First-principles data

r²SCAN predicts that Rb2P3N3 (Fmmm, orthorhombic) (remark: doubtful: two programs disagree under PBEsol) has an energy of mixing from RbN3 and RbP3 in the I4/mcm structure of 137.4 meV/atom.